Within r²SCAN+rVV10, Zn₂Ba₂As₃ [C2/m, No. 12] is found to have an average net Bader charge per Ba atom of 1.30 e, an average net Bader charge per Zn atom of 0.47 e and an average net Bader charge per As atom of -1.18 e.